[B3LYP-D4/C-PCM with no outer waters] [Fe(NH3)(OH)(H2O)3]⁺(aq), trigonal bipyramidal, quintet: highest ν_harm = 3836 1/cm
[(RPA+rSE)@PBEsol//r2SCAN+rVV10] α-cristobalite SiO2(101) with 4.9 single silanols per nm², after adsorbing 0.6 HF per nm², reaction HF(g) → HF(surface, split or whole), 1.63 nm² cell (remark: not checked against measurements): ΔE_r averaged over coverage from 0 to this value = -1.01 eV
[ωB97M(2) with measured sublimation enthalpies and rev-vdW-DF2's formation energy of the solid] reaction Pt(CH3)2(CO)2(g) + SiH4(g) → PtSi(s) + 2 CO(g) + 2 H2(g) + 2 CH3(g) (remark: the same calculation in ωB97M-V missed its lab check): ΔH_rxn(298 K) = 1.86 eV
[HSE06-D3(BJ)//r2SCAN+rVV10] non-crystalline HfO2 with 6.7 surface OH groups per square nanometer, RuO4 adsorbed, 1.19 nm² cell (remark: not checked against measurements; a structure isn't fully relaxed; one patch of a glass that a learned potential made): adsorption energy of the intact molecule, negative when bound = -0.76 eV
[HSE06 on r2SCAN geometries] a-GaZnO (Ga:Zn = 2:1), O atom (bonded to 3 Ga and 1 Zn; to 2 Ga and 1 Zn without the defect; 2.65 Å from the defect) at an O vacancy holding one H (charge +1; as H on metal; the missing O was bonded to 2 Ga and 1 Zn; nearest metals Ga at 1.8 Å, Zn at 2.0 Å, Ga at 2.5 Å, Zn at 3.1 Å and Ga at 3.3 Å) (remark: such values missed their lab check; a learned potential made the glass): C_Q(¹⁷O) = 3.18 MHz
[ωB97M-V//ωB97X-D3(BJ)] unimolecular decomposition of NClBr2(g) to NBr2(g) and Cl(g) (remark: not checked against measurements): BDE(0 K) = 1.63 eV
[rev-vdW-DF2] the reaction WO2F2* → WO2F* + F* on Si-terminated tetragonal WSi2(112) (remark: this method missed its lab check; the barrier may be too low, as DFT didn't follow the whole path): energy barrier for the surface reaction from the adsorbed initial state = 0.38 eV, transition-state level on the energy profile, with the gas-phase reactant as zero = -2.62 eV
[rev-vdW-DF2//r2SCAN+rVV10] Ru(0001) with 4.0 Cl/nm² on the terrace, etch step *RuO3 + *Cl → RuO3Cl(g) (the Ru is an adatom, and takes Cl from the terrace), 1.01 nm² cell (remark: not checked against measurements; the product is barely a minimum): ΔE_r for forming the adsorbed products, before they desorb = 1.01 eV
[transition-state theory on rev-vdW-DF2//r2SCAN+rVV10] bare Cu(111), reaction HfI4 → HfI3* + I* at a full inhibitor layer of acetic acid (bound by AcOH → C2H3O2* + ½ H2; 6.7 per nm²), less one molecule per cell,, 1.48 nm² cell, gas at 10 Pa (remark: not checked against measurements; from a constrained structure, not a true saddle; the inhibitors move aside, over an unknown barrier; the top may be a constrained point on the way into the layer; with estimated vibrations): Arrhenius activation energy referenced to the adsorbed state at 250 °C = 0.85 eV, log10[k(250 °C)/s⁻¹] for the adsorbed precursor state reacting = 5.9, log k_b (base 10, backward reaction, s⁻¹) at 250 °C = -11.4, log10 of the reactive sticking coefficient at 250 °C = -7.4
[r²SCAN] amorphous In-Ga-Zn oxide (In:Ga:Zn = 5:1:3), O atom (bonded to 1 In and 3 Zn; 3.24 Å from the defect) at an O vacancy holding one H (charge +1; as H on metal; the missing O was bonded to 1 Ga and 2 Zn; nearest metals Ga at 1.8 Å, Zn at 2.0 Å, Zn at 2.3 Å, Zn at 2.9 Å and Zn at 3.2 Å) (remark: not checked against measurements; a learned potential made the glass; without the cell's charged background, about 0.2 eV higher per unit of positive charge; with the core hole its sign may differ): initial-state O 1s core-level binding energy shift relative to the O average in the defect-free film = -0.14 eV, initial-state oxygen 1s core-electron binding energy minus that of the same atom without the defect = 0.03 eV
[transition-state theory with Eckart tunneling on CCSD(T)//ωB97X-D3(BJ) (ωB97X-V for some structures)] addition channel of the gas-phase WOF4 + CH3OH reaction leading to W(CH3O)(OH)F4 (remark: not checked against measurements; may be far slower at low pressure; its basis overbinds saddles with such heavy atoms, so the barrier is probably too low): log₁₀ of the second-order rate constant (cm³ molecule⁻¹ s⁻¹) in the infinite-pressure limit at 100 °C = -21.6, log₁₀ of the second-order rate constant (cm³ molecule⁻¹ s⁻¹) in the infinite-pressure limit at 200 °C = -20.2, log₁₀ of the second-order rate constant (cm³ molecule⁻¹ s⁻¹) in the infinite-pressure limit at 300 °C = -19.2, log₁₀ of the second-order rate constant (cm³ molecule⁻¹ s⁻¹) in the infinite-pressure limit at 400 °C = -18.4
[PBE0-D3(BJ)//ωB97X-D3(BJ)] gas-phase dissociation Ru(allyl)(cod) → Ru(cod) + allyl, cod: 1,5-cyclooctadiene (remark: not checked against measurements): BDE(0 K) = 2.73 eV